Within Boltzmann equation in r2SCAN+U, LuTaV$_{2}$O$_{6}$ (lutetium tantalum vanadium oxide) (R3, #146) (temperature: 300) (remark: without scattering by spins) is found to have a mean lattice thermal conductivity in r2SCAN+U at 300 K of 12.4 W/(m K), a lattice thermal conductivity in its worst direction at 300 K by the Boltzmann equation in r2SCAN+U of 11.87 W/(m K) and a ratio of the best direction's lattice thermal conductivity to the worst's at 300 K by the Boltzmann equation in r2SCAN+U of 1.14.

Within Boltzmann equation in r2SCAN+U, beryllium chromite (Fd-3m, #227) (temperature: 300) (remark: without scattering by spins) is found to have a mean lattice thermal conductivity in r2SCAN+U at 300 K of 50.1 W/(m K), a lattice thermal conductivity in its worst direction at 300 K by the Boltzmann equation in r2SCAN+U of 50.09 W/(m K) and a ratio of the best direction's lattice thermal conductivity to the worst's at 300 K by the Boltzmann equation in r2SCAN+U of 1.00.

Within Boltzmann equation in r2SCAN+U, Sr$_{2}$Pb$_{2}$CePrCu$_{3}$O$_{10}$ (Cm, #8) (remark: without scattering by spins) is found to have a mean lattice thermal conductivity in r2SCAN+U at 300 K of 2.01 W/(m K).

Within Boltzmann equation in r2SCAN+U, NiO (Fm-3m) (temperature: 300) (remark: without scattering by spins) is found to have a mean lattice thermal conductivity in r2SCAN+U at 300 K of 42.0 W/(m K), a lattice thermal conductivity in its worst direction at 300 K by the Boltzmann equation in r2SCAN+U of 42.05 W/(m K) and a ratio of the best direction's lattice thermal conductivity to the worst's at 300 K by the Boltzmann equation in r2SCAN+U of 1.00. When it is measured, the thermal conductivity is 0.37 W/(cm K) (single crystal, 310 K).

NiTi(BO$_{3}$)$_{2}$ (R-3, #148) (temperature: 300) was studied in Boltzmann equation in r2SCAN+U (remark: without scattering by spins), where its mean lattice thermal conductivity in r2SCAN+U at 300 K equals 13.9 W/(m K), its lattice thermal conductivity in its worst direction at 300 K by the Boltzmann equation in r2SCAN+U equals 12.01 W/(m K) and its ratio of the best direction's lattice thermal conductivity to the worst's at 300 K by the Boltzmann equation in r2SCAN+U equals 1.24.

Within Boltzmann equation in r2SCAN+U, CuAuAl$_{2}$O$_{4}$ (copper gold aluminum oxide) (P-6m2, #187) (temperature: 300) is found to have a mean lattice thermal conductivity in r2SCAN+U at 300 K of 34.9 W/(m K), a lattice thermal conductivity in its worst direction at 300 K by the Boltzmann equation in r2SCAN+U of 25.77 W/(m K), a ratio of the best direction's lattice thermal conductivity to the worst's at 300 K by the Boltzmann equation in r2SCAN+U of 1.53, a mean width of the phonons, as a share of their frequency, at 300 K by the Boltzmann equation in r2SCAN+U of 1.32 % and a share of the lattice thermal conductivity that is tunnelling between modes at 300 K by the Boltzmann equation in r2SCAN+U of 0.57 %.

Mg$_{4}$NiO$_{5}$ (magnesium nickel oxide) (R-3m, #166) (temperature: 300) was studied in Boltzmann equation in r2SCAN+U (remark: without scattering by spins), where its mean lattice thermal conductivity in r2SCAN+U at 300 K equals 24.1 W/(m K), its lattice thermal conductivity in its worst direction at 300 K by the Boltzmann equation in r2SCAN+U equals 15.58 W/(m K) and its ratio of the best direction's lattice thermal conductivity to the worst's at 300 K by the Boltzmann equation in r2SCAN+U equals 1.82.

Within Boltzmann equation in r2SCAN+U, Li$_{3}$Ni$_{3}$TaO$_{7}$ (lithium nickel tantalum oxide) (R3, #146) (temperature: 300) (remark: without scattering by spins) is found to have a mean lattice thermal conductivity in r2SCAN+U at 300 K of 5.14 W/(m K), a lattice thermal conductivity in its worst direction at 300 K by the Boltzmann equation in r2SCAN+U of 4.83 W/(m K) and a ratio of the best direction's lattice thermal conductivity to the worst's at 300 K by the Boltzmann equation in r2SCAN+U of 1.10.

Lu2CrSbO7 (C2/c) (temperature: 300) was studied in Boltzmann equation in r2SCAN+U (remark: without scattering by spins), where its mean lattice thermal conductivity in r2SCAN+U at 300 K equals 2.42 W/(m K), its lattice thermal conductivity in its worst direction at 300 K by the Boltzmann equation in r2SCAN+U equals 2.30 W/(m K) and its ratio of the best direction's lattice thermal conductivity to the worst's at 300 K by the Boltzmann equation in r2SCAN+U equals 1.15.

delafossite CuRhO$_{2}$ (temperature: 300) was studied in Boltzmann equation in r2SCAN+U, where its mean lattice thermal conductivity in r2SCAN+U at 300 K equals 73.6 W/(m K), its lattice thermal conductivity in its worst direction at 300 K by the Boltzmann equation in r2SCAN+U equals 68.00 W/(m K), its ratio of the best direction's lattice thermal conductivity to the worst's at 300 K by the Boltzmann equation in r2SCAN+U equals 1.12, its mean width of the phonons, as a share of their frequency, at 300 K by the Boltzmann equation in r2SCAN+U equals 0.75 % and its share of the lattice thermal conductivity that is tunnelling between modes at 300 K by the Boltzmann equation in r2SCAN+U equals 0.09 %.

LuMoO$_{4}$ (lutetium molybdenum oxide) (C2/c, #15) (temperature: 300) was studied in Boltzmann equation in r2SCAN+U (remark: without scattering by spins), where its mean lattice thermal conductivity in r2SCAN+U at 300 K equals 5.93 W/(m K), its lattice thermal conductivity in its worst direction at 300 K by the Boltzmann equation in r2SCAN+U equals 4.82 W/(m K) and its ratio of the best direction's lattice thermal conductivity to the worst's at 300 K by the Boltzmann equation in r2SCAN+U equals 1.36.

CuBeO$_{2}$ (copper beryllium oxide) (P4$_{2}$/mmc, #131) (temperature: 300) was studied in Boltzmann equation in r2SCAN+U (remark: without scattering by spins), where its mean lattice thermal conductivity in r2SCAN+U at 300 K equals 70.9 W/(m K), its lattice thermal conductivity in its worst direction at 300 K by the Boltzmann equation in r2SCAN+U equals 44.37 W/(m K) and its ratio of the best direction's lattice thermal conductivity to the worst's at 300 K by the Boltzmann equation in r2SCAN+U equals 1.90.

BiMn$_{2}$O$_{5}$ (bismuth manganese oxide) (Pbam, #55) (temperature: 300) was studied in Boltzmann equation in r2SCAN+U (remark: without scattering by spins), where its mean lattice thermal conductivity in r2SCAN+U at 300 K equals 5.54 W/(m K), its lattice thermal conductivity in its worst direction at 300 K by the Boltzmann equation in r2SCAN+U equals 4.67 W/(m K) and its ratio of the best direction's lattice thermal conductivity to the worst's at 300 K by the Boltzmann equation in r2SCAN+U equals 1.35.

HgNiO2 (R-3m) (temperature: 300) was studied in Boltzmann equation in r2SCAN+U (remark: without scattering by spins), where its mean lattice thermal conductivity in r2SCAN+U at 300 K equals 21.4 W/(m K), its lattice thermal conductivity in its worst direction at 300 K by the Boltzmann equation in r2SCAN+U equals 17.24 W/(m K) and its ratio of the best direction's lattice thermal conductivity to the worst's at 300 K by the Boltzmann equation in r2SCAN+U equals 1.72.

CsNiO$_{2}$ (cesium nickel oxide) (C2/m, #12) (temperature: 300) was studied in Boltzmann equation in r2SCAN+U (remark: without scattering by spins), where its mean lattice thermal conductivity in r2SCAN+U at 300 K equals 4.51 W/(m K), its lattice thermal conductivity in its worst direction at 300 K by the Boltzmann equation in r2SCAN+U equals 0.89 W/(m K) and its ratio of the best direction's lattice thermal conductivity to the worst's at 300 K by the Boltzmann equation in r2SCAN+U equals 13.04.

Cu2Ta4O11 (C2/c) (temperature: 300) was studied in Boltzmann equation in r2SCAN+U, where its mean lattice thermal conductivity in r2SCAN+U at 300 K equals 2.29 W/(m K), its mean width of the phonons, as a share of their frequency, in r2SCAN+U at 300 K equals 3.3 % and its share of the lattice thermal conductivity that is tunnelling between modes at 300 K by the Boltzmann equation in r2SCAN+U equals 28.47 %.

Within Boltzmann equation in r2SCAN+U, CrWO4 (Cmmm) (temperature: 300) (remark: without scattering by spins) is found to have a mean lattice thermal conductivity in r2SCAN+U at 300 K of 40.5 W/(m K), a lattice thermal conductivity in its worst direction at 300 K by the Boltzmann equation in r2SCAN+U of 28.17 W/(m K) and a ratio of the best direction's lattice thermal conductivity to the worst's at 300 K by the Boltzmann equation in r2SCAN+U of 2.25.

Within Boltzmann equation in r2SCAN+U, Ni$_{2}$PtO$_{4}$ (nickel platinum oxide) (Cmmm, #65) (temperature: 300) (remark: without scattering by spins) is found to have a mean lattice thermal conductivity in r2SCAN+U at 300 K of 18.2 W/(m K), a lattice thermal conductivity in its worst direction at 300 K by the Boltzmann equation in r2SCAN+U of 11.20 W/(m K) and a ratio of the best direction's lattice thermal conductivity to the worst's at 300 K by the Boltzmann equation in r2SCAN+U of 2.83.

KNiO$_{2}$ (potassium nickel oxide) (P-1, #2) (temperature: 300) was studied in Boltzmann equation in r2SCAN+U (remark: without scattering by spins), where its mean lattice thermal conductivity in r2SCAN+U at 300 K equals 4.72 W/(m K), its lattice thermal conductivity in its worst direction at 300 K by the Boltzmann equation in r2SCAN+U equals 1.64 W/(m K) and its ratio of the best direction's lattice thermal conductivity to the worst's at 300 K by the Boltzmann equation in r2SCAN+U equals 5.90.

Within Boltzmann equation in r2SCAN+U, Hf$_{2}$V$_{2}$O$_{9}$ (hafnium vanadium oxide) (Cmce, #64) (temperature: 300) is found to have a mean lattice thermal conductivity in r2SCAN+U at 300 K of 3.32 W/(m K), a lattice thermal conductivity in its worst direction at 300 K by the Boltzmann equation in r2SCAN+U of 2.92 W/(m K), a ratio of the best direction's lattice thermal conductivity to the worst's at 300 K by the Boltzmann equation in r2SCAN+U of 1.28, a mean width of the phonons, as a share of their frequency, in r2SCAN+U at 300 K of 3.0 % and a share of the lattice thermal conductivity that is tunnelling between modes at 300 K by the Boltzmann equation in r2SCAN+U of 15.33 %.

Within Boltzmann equation in r2SCAN+U, Ra$_{2}$FeWO$_{6}$ (radium iron tungsten oxide) (I4/mmm, #139) (temperature: 300) (remark: without scattering by spins) is found to have a mean lattice thermal conductivity in r2SCAN+U at 300 K of 5.10 W/(m K), a lattice thermal conductivity in its worst direction at 300 K by the Boltzmann equation in r2SCAN+U of 4.62 W/(m K) and a ratio of the best direction's lattice thermal conductivity to the worst's at 300 K by the Boltzmann equation in r2SCAN+U of 1.29.

W$_{3}$O$_{8}$ (tungsten oxide) (P2$_{1}$, #4) (temperature: 300) was studied in Boltzmann equation in r2SCAN+U (remark: without scattering by spins), where its mean lattice thermal conductivity in r2SCAN+U at 300 K equals 0.84 W/(m K), its lattice thermal conductivity in its worst direction at 300 K by the Boltzmann equation in r2SCAN+U equals 0.80 W/(m K) and its ratio of the best direction's lattice thermal conductivity to the worst's at 300 K by the Boltzmann equation in r2SCAN+U equals 1.07.

Ba$_{6}$Mn$_{5}$O$_{15}$ (barium manganese oxide) (R32, #155) (temperature: 300) was studied in Boltzmann equation in r2SCAN+U (remark: without scattering by spins), where its mean lattice thermal conductivity in r2SCAN+U at 300 K equals 2.94 W/(m K), its lattice thermal conductivity in its worst direction at 300 K by the Boltzmann equation in r2SCAN+U equals 2.28 W/(m K) and its ratio of the best direction's lattice thermal conductivity to the worst's at 300 K by the Boltzmann equation in r2SCAN+U equals 1.88.

Within Boltzmann equation in r2SCAN+U, MnPtRh$_{2}$O$_{6}$ (manganese platinum rhodium oxide) (R3, #146) (temperature: 300) (remark: without scattering by spins) is found to have a mean lattice thermal conductivity in r2SCAN+U at 300 K of 21.9 W/(m K), a lattice thermal conductivity in its worst direction at 300 K by the Boltzmann equation in r2SCAN+U of 19.75 W/(m K) and a ratio of the best direction's lattice thermal conductivity to the worst's at 300 K by the Boltzmann equation in r2SCAN+U of 1.16.